Task: estimate the r²SCAN+rVV10 result for orthorhombic Cs₃PdF₅ [#63].
Answer: calculated density 4.70 g/cc and crystal binding energy relative to isolated atoms 3.74 eV/atom

Q: What does hybrid DFT (HSE06) give for tetragonal SrCaCu₄O₄ [#119]?
A: The calculated minimum direct energy gap is 2.96 eV.

Task: estimate the r²SCAN+rVV10 result for InVSe2 [P-6m2].
Answer: ΔEf -0.69 eV/atom

Task: estimate the hybrid DFT (HSE06) result for orthorhombic LuHf₂Rh₂Sb₃ [#44].
Answer: calculated minimum direct energy gap 0.70 eV

Task: estimate the r²SCAN, from the Fermi surface result for rhombohedral Th₃Pt₄ [#148].
Answer: average plasma frequency ωp 2.76 eV

Task: estimate the hybrid DFT (HSE06) result for rhombohedral RbCdScTe₃ [#160].
Answer: calculated minimum direct energy gap 2.18 eV

Q: What does DFT (r2SCAN) give for orthorhombic ScAs₂O₄Cl [#38]?
A: The ΔEf is -1.93 eV/atom.

Q: What does DFT (r2SCAN) give for cubic Cs₂YCuBr₆ [#225]?
A: The ΔEf is -1.77 eV/atom.

Task: estimate the DFT (r2SCAN) result for trigonal Li₂SmCuAs₂ [#156].
Answer: calculated density 6.09 g/cc

Task: estimate the r²SCAN+rVV10 result for PtSnS [P213].
Answer: ΔEf -0.68 eV/atom

Q: What does r²SCAN with independent particles and rev-vdW-DF2's gap give for orthorhombic GaTeI [#33] (gap: own, wavelength: 589, thickness: 500)?
A: The variation of the optical absorption onset with polarisation is 0.13 eV, the linear absorption coefficient at a wavelength of 589 nm is 14.34 per μm, the maximum theoretical power conversion efficiency (PCE) of a solar absorber layer 500 nm thick is 27.7 % and the ε∞ (IPA) is 8.00.

Q: What does r²SCAN, of the electrons alone, at long wavelengths give for monoclinic PbBe₂(PO₄)₂ [#14]?
A: The optical birefringence is 0.035 and the refraction index is 1.740.

Q: What does DFT (r2SCAN) give for rhombohedral InSbF₆ [#148]?
A: The static relative permittivity is 10.9.

Q: What does DFT (r2SCAN) give for orthorhombic Sr₃TiNb₂O₁₀ [#63]?
A: The calculated density is 5.17 g/cc, the energy relative to the most stable decomposition products is 11 meV atom⁻¹ and the crystal binding energy relative to isolated atoms is 6.48 eV/atom.

Q: What does DFT (r2SCAN) give for LiAlSiS4 [I-4]?
A: The calculated minimum direct energy gap is 3.09 eV.

Task: estimate the phonons alone in r²SCAN, at 300 K result for hexagonal LaSi₂ [#191].
Answer: electron mean free path λ at 300 K (r2SCAN) 3.2 nm

Task: estimate the PBEsol, quasi-harmonic to first order result for orthorhombic Zr₃Sn [#63].
Answer: αL (directional mean, 300 K, PBEsol) 8.4 ppm/K, PBEsol mean coefficient of linear thermal expansion (CLTE) between 300 and 1000 K 8.7 ppm/K, average Grüneisen parameter at 300 K (PBEsol) 1.42 and (∂P/∂T)_V at 300 K from PBEsol 2.70 MPa/K

Task: estimate the r²SCAN+rVV10 result for tetragonal PbThTe [#129].
Answer: calculated density 10.30 g/cc, energy relative to the most stable decomposition products 6 meV atom⁻¹, crystal binding energy relative to isolated atoms 5.03 eV/atom and DOS(EF) 0.27 per eV per atom

Task: estimate the r²SCAN+rVV10 result for rhombohedral Ca₃H₄(CN₂) [#166].
Answer: total magnetic moment per atom 0.00 μB per atom

Task: estimate the the Bethe-Salpeter equation (on r²SCAN's bands) result for Cs2ZnInCl5 [I4/mcm].
Answer: BSE binding energy of the lowest singlet exciton 1.109 eV, first bright exciton energy above S1 0.000 meV, total oscillator strength density of the lowest-lying bright exciton 3.11 per nm³, oscillator strength of the first bright exciton along its strongest polarization direction 9.3 per nm³ and exciton singlet–triplet splitting 936.9 meV

Q: What does DD-RSH-CAM with spin-orbit coupling give for orthorhombic CaPb₂Cl₆ [#71]?
A: The calculated excess of the smallest direct bandgap over the fundamental bandgap at the DD-RSH-CAM level is 0.18 eV.

Q: What does DFT (r2SCAN) give for AgZn2InSe4 [I-42m]?
A: The volume is 25.3 Å³ per atom.

Task: estimate the DFT (r2SCAN) result for tetragonal LuNiBC [#129].
Answer: signed spin polarisation of the current (majority +, minority −) 0.0 %

Task: estimate the vdW-DF-cx result for monoclinic Tl₂(OH)Cl [#11].
Answer: compression modulus 19 GPa

Q: What does DFT (r2SCAN) give for hexagonal Ba₅Tl₂In₃Pb [#187]?
A: The total magnetic moment per atom is 0.00 μB per atom.

Q: What does DFT (PBEsol) give for tetragonal Mo₂CH [#123]?
A: The calculated density is 8.99 g/cc and the DOS(EF) is 0.50 per eV per atom.

Task: estimate the DFT (r2SCAN) result for tetragonal Li₂CdTiO₄ [#121].
Answer: maximum thickness-mode coupling k_t² for longitudinal bulk acoustic waves 4.0 %, maximum longitudinal piezoelectric coefficient d33 7.5 pC/N, e33,max 0.67 C/m2, maximum effective transverse piezoelectric coefficient e31,f 0.87 C/m2, piezoelectric voltage coefficient g33 along the direction of its maximum 91.3 mV m/N and largest ratio of the squared effective piezoelectric coefficient e31,f to the absolute permittivity 10.9 GPa

Task: estimate the DFT (r2SCAN) result for cubic Li₃P [#225].
Answer: calculated density 1.65 g/cc, energy relative to the most stable decomposition products 38 meV atom⁻¹ and crystal binding energy relative to isolated atoms 2.79 eV/atom
In the lab, Li3P (hexagonal, P63/mmc) shows a density of 1.43 g/cm³.

Task: estimate the DFT (r2SCAN) result for β-AgI.
Answer: largest squared coupling factor for thickness-extensional (TE) vibration of a plate 2.4 %, maximum longitudinal piezoelectric strain coefficient d 16.5 pC/N, e33,max 0.24 C/m2, maximum piezoelectric voltage constant g33 over all directions 256.0 mV m/N, hydrostatic piezoelectric coefficient dh 0.9 pC/N and max. piezoelectric d_shear over all cuts 27.9 pC/N

Task: estimate the r²SCAN, of the electrons alone, at long wavelengths result for orthorhombic CsLu₂F₇ [#65].
Answer: refraction index 1.501 and optical birefringence 0.006

Q: What does optB86b-vdW give for tetragonal Ag₂Cu₃AuI₆ [#115]?
A: The calculated density is 6.66 g/cc.

Task: estimate the DFT (r2SCAN) result for monoclinic NaY(TeO₃)₂ [#14].
Answer: total magnetic moment per atom 0.00 μB per atom